Computed values

PET-OMat-S (machine-learned potential) run on Li2TaNbO6 in R-3 (remark: without LO-TO splitting) finished: highest optical phonon frequency at Γ = 866 cm-1
DFT-PBEsol run on trigonal Nb2S2SeTe in P3m1, ordered P3m1 structure with 8% unlike-atom pairs finished: computed energy gap = 0.0 eV
PET-OMat-S (machine-learned potential) run on rhombohedral Cd5Zn2S7 in R3m finished: formation energy per atom = -0.7 eV/atom
DFT-PBEsol run on FeNiB in Ima2, at 4 GPa finished: magnetization M = 0.7 μB/atom